Formula	Symmetry	Case	Theory	Remark	Surface energy γ [J/m2]
HfZr2	P6/mmm	(10-10) surface plane, film thickness 17.1 Å	r2SCAN meta-GGA	-	2.13
IrRhGe4	I41/amd	(110) surface, 6.2 Å film	HSE12+SOC	doubtful: it includes the strain energy of another functional's geometry	1.15
CaMgCu	P4/nmm	(100) surface plane, film thickness 12.7 Å	r²SCAN+D3(BJ)	-	0.97
ThNiPb	F-43m	(110) surface plane, film thickness 11.6 Å	r²SCAN+rVV10	-	1.58
FePt5	P-62m	(10-10) surface plane, film thickness 4.1 Å	MEAM (force field)	-	2.42
CoSeS	P213	(001) surface plane, film thickness 5.6 Å	r2SCAN meta-GGA	-	0.13
Mo6Cr7	R-3m	(10-11) surface plane, film thickness 4.1 Å	r2SCAN meta-GGA	doubtful	2.95
Ca2Rh6B	Fm-3m	(111) surface plane, film thickness 18.7 Å	PET-OMAD-S (machine-learned potential)	-	1.53
TaAlB	Cmcm	(100) surface plane, film thickness 4.9 Å	r2SCAN meta-GGA	-	2.93
HfNi3Zn2	P-3m1	(10-10) surface plane, film thickness 10.8 Å	HSE06 hybrid DFT	doubtful: it includes the strain energy of another functional's geometry	1.90
α-neodymium metaborate	-	(010) surface plane, film thickness 8.0 Å	MACE-MPA-0 (machine-learned potential)	doubtful: the cell's symmetry or starting geometry may have kept it from a lower structure	1.77
BaSrPdAg	F-43m	(110) surface, 16.2 Å film	DFT (PBEsol)	-	0.49